r2SCAN with the gap of HSE06, with independent particles gives TiSn$_{3}$Ge$_{4}$O$_{16}$ (P2) a largest principal refractive index in the long-wavelength limit of 2.05 and an effective single-oscillator energy of 9.2 eV.
r2SCAN+rVV10 with the gap of HSE06, with independent particles predicts that NaSiB$_{6}$ (Imma) has a largest principal refractive index in the long-wavelength limit of 2.75 and an effective single-oscillator energy of 6.4 eV.
r2SCAN with the gap of HSE06, with independent particles predicts that Al$_{4}$SiCN$_{4}$ (Cmc2$_{1}$) has a largest principal refractive index in the long-wavelength limit of 2.14 and an effective single-oscillator energy of 9.3 eV.
r2SCAN with the gap of HSE06, with independent particles gives BeIn$_{2}$S$_{4}$ (Pnma) a largest principal refractive index in the long-wavelength limit of 2.57 and an effective single-oscillator energy of 5.6 eV.
r2SCAN+rVV10 with the gap of HSE06, with independent particles gives In$_{2}$Te$_{5}$(I) (Cc) a largest principal refractive index in the long-wavelength limit of 3.78 and an effective single-oscillator energy of 2.9 eV.
r2SCAN+rVV10 with the gap of HSE06, with independent particles gives ordered In$_{0.2}$Al$_{0.8}$As (C222$_{1}$) a largest principal refractive index in the long-wavelength limit of 2.93 and an effective single-oscillator energy of 4.8 eV.
r2SCAN with the gap of HSE06, with independent particles gives Al2TeO6 (Pbcn) a largest principal refractive index in the long-wavelength limit of 1.88 and an effective single-oscillator energy of 11.4 eV.
r2SCAN with the gap of HSE06, with independent particles gives AlTaO4 (P2/c) a largest principal refractive index in the long-wavelength limit of 2.08 and an effective single-oscillator energy of 9.7 eV.
r2SCAN with the gap of HSE06, with independent particles predicts that CdI2-type SiS$_{2}$ (P$\bar{3}$m1) has a largest principal refractive index in the long-wavelength limit of 2.69 and an effective single-oscillator energy of 6.8 eV.
r2SCAN with the gap of HSE06, with independent particles gives Li3B3Te2O12 (Ia-3d) a largest principal refractive index in the long-wavelength limit of 1.83 and an effective single-oscillator energy of 11.3 eV.
r2SCAN with the gap of HSE06, with independent particles predicts that BaB$_{6}$O$_{10}$ (P2$_{1}$) has a largest principal refractive index in the long-wavelength limit of 1.73 and an effective single-oscillator energy of 15.4 eV.
r2SCAN with the gap of HSE06, with independent particles predicts that LuScAl2O6 (Ibca) has a largest principal refractive index in the long-wavelength limit of 1.85 and an effective single-oscillator energy of 11.7 eV.
r2SCAN with the gap of HSE06, with independent particles gives LiAlP$_{2}$S$_{6}$ (R3) a largest principal refractive index in the long-wavelength limit of 2.55 and an effective single-oscillator energy of 6.7 eV.
r2SCAN with the gap of HSE06, with independent particles predicts that LuAlO$_{3}$ (Pnma) has a largest principal refractive index in the long-wavelength limit of 1.93 and an effective single-oscillator energy of 12.2 eV.
r2SCAN with the gap of HSE06, with independent particles predicts that BeAl$_{2}$SiS$_{6}$ (Cmc2$_{1}$) has a largest principal refractive index in the long-wavelength limit of 2.48 and an effective single-oscillator energy of 6.5 eV.
r2SCAN with the gap of HSE06, with independent particles predicts that NaGeB$_{6}$ (Cmcm) has a largest principal refractive index in the long-wavelength limit of 2.77 and an effective single-oscillator energy of 6.4 eV.